With r2SCAN, we obtain for the C$_{3}$Hf$_{4}$(0001) surface (R$\bar{3}$m, No. 166) (remark: on (0001), with the saddle 0.67 eV below the gas) a dissociative adsorption barrier of gas-phase H$_{2}$O (r2SCAN) of 0.00 eV. With r2SCAN, we obtain for the CGa$_{2}$Ta$_{4}$(111) surface (Pbam, No. 55) a vacuum work function of 4.02 eV. Calculations on the (010) surface of Ba3SrN2F2 (Cm) (atoms: as cut) with r2SCAN yield an ionization potential (semilocal DFT) of 3.15 eV and an electron affinity χ from a semilocal functional of 1.63 eV. With r2SCAN, we obtain for Mo$_{3}$Ta (Fm$\bar{3}$m, No. 225) a shear modulus G of 110 GPa and a Young's modulus (Y) of 288 GPa. With r2SCAN, we obtain for CsCl-type zirconium cobalt a calculated density of 7.54 g/cc, an energy of cohesion of 5.51 eV/atom and a N(E$_{F}$) of 0.52 per eV per atom. Measurements on ZrCo (Pm-3m) find a density of 7.7 g/cm³. Calculations on the BeMgTe$_{2}$(110) surface (I$\bar{4}$2d, No. 122) (sites: 1) with the study of adsorption in the RPA (on RPBE's orbitals and r2SCAN+rVV10's structures) yield a CO adsorption energy (RPA) of -0.38 eV. Calculations on As$_{4}$Ba$_{4}$Ge (P$\bar{4}$3n, No. 218) with r2SCAN+rVV10 yield a net magnetization of 0.00 μB/atom. Calculations on the Cs$_{2}$Pb$_{2}$Te$_{3}$(211) surface (I2$_{1}$3, No. 199) with r2SCAN+rVV10 (remark: may be polar) yield a surface energy σ of 0.25 J/m2. With r2SCAN+rVV10, we obtain for AlN$_{8}$Ti$_{7}$ (Fm$\bar{3}$m, No. 225) a net magnetization of 0.00 μB/atom. Calculations on the (110) facet of Ca$_{2}$Ta$_{2}$O$_{7}$ (calcium pyrotantalate) (Imma, No. 74) with r2SCAN (remark: may be polar) yield a surface energy σ of 1.35 J/m2. With r2SCAN+rVV10, we obtain for the In$_{5}$Se$_{8}$(210) surface (F$\bar{4}$3m, No. 216) (remark: perhaps lowered by a distortion) a surface energy σ of 0.30 J/m2. Calculations on the La$_{17}$MoO$_{36}$Sn$_{6}$(001) surface (P1, No. 1) with r2SCAN yield a surface energy σ of 0.47 J/m2. With a search for surface states (r2SCAN+rVV10), we obtain for Ag$_{2}$HgSSe$_{3}$Sn (P1, No. 1) (remark: a learned potential puts a cut that couldn't be used 0.11 J/m² lower; a narrow gap among heavy atoms, without spin-orbit coupling) a computed energy range of the band gap covered by surface states of 0.19 eV, a computed energy by which filled surface states extend into the bandgap of 0.19 eV and a computed band gap narrowing due to unoccupied surface states of 0.00 eV. Calculations on Al$_{2}$Au$_{2}$Nd (P4/nmm, No. 129) with r2SCAN yield an E$_{f}$ of -0.82 eV/atom. Calculations on Ag$_{2}$BaMnO$_{8}$V$_{2}$ (P$\bar{3}$, No. 147) with r2SCAN+rVV10 (remark: the magnetic order is undecided) yield a net magnetization of 0.36 μB/atom. With G₀W₀@r2SCAN (with r2SCAN's spin-orbit coupling added), we obtain for AlGa$_{2}$N$_{3}$ (Cmc2$_{1}$, No. 36) a computed E$_{g}$^dir (G0W0+SOC) of 4.42 eV and a computed energy of the minimum direct gap above E$_{g}$ in G₀W₀ with SO coupling of 0.00 eV.